Compound  Symmetry  expt.  Theory  Result
Pb2OF2  Ibam  Pb2OF2 (phase not stated): density = 8.16 g/cm³ (tetragonal)  r²SCAN+rVV10  density 8.45 g/cm³; energy above competing phases 57 meV/atom; cohesive energy 4.17 eV/atom
Li₃Cl  P6₃/m  -  DFT (r2SCAN)  density 0.83 g/cm³; energy above competing phases 312 meV/atom; cohesive energy 2.23 eV/atom; states at Fermi level 0.36 per eV per atom
Sr2PdTl  Fm-3m  -  DFT (r2SCAN)  density 6.85 g/cm³; energy above competing phases 149 meV/atom; cohesive energy 2.86 eV/atom; states at Fermi level 0.76 per eV per atom
AgBaSeF  P4/nmm  -  r²SCAN+rVV10  density 6.48 g/cm³; energy above competing phases -64 meV/atom; cohesive energy 4.55 eV/atom
Li₂CsPS₄  I4̄2m  -  DFT (r2SCAN)  density 2.61 g/cm³; cohesive energy 3.46 eV/atom
Bi₂Cd₂Rb  I4/mmm  -  r²SCAN+rVV10  density 7.38 g/cm³; energy above competing phases 22 meV/atom; cohesive energy 1.97 eV/atom; states at Fermi level 0.41 per eV per atom
Ca₂GeH₂  I4/mmm  -  r²SCAN+rVV10  density 3.01 g/cm³; energy above competing phases 101 meV/atom; cohesive energy 3.26 eV/atom; states at Fermi level 0.13 per eV per atom
ZnPbF₆  R3̄  -  DFT (r2SCAN)  density 5.81 g/cm³; energy above competing phases -32 meV/atom; cohesive energy 3.49 eV/atom
Rb₂SrTe₂O₆  R3̄m  -  DFT (r2SCAN)  density 4.46 g/cm³; energy above competing phases 22 meV/atom; cohesive energy 4.08 eV/atom
VSiB  I4₁/amd  -  DFT (r2SCAN)  density 5.01 g/cm³; energy above competing phases 28 meV/atom; cohesive energy 5.78 eV/atom; states at Fermi level 0.25 per eV per atom
HgRaO₂  R3̄m  -  r²SCAN+rVV10  density 7.55 g/cm³; energy above competing phases -159 meV/atom; cohesive energy 3.72 eV/atom
Ga₂BeSr₂Si  P6̄m2  -  DFT (r2SCAN)  density 4.10 g/cm³; energy above competing phases 56 meV/atom; cohesive energy 3.40 eV/atom; states at Fermi level 0.33 per eV per atom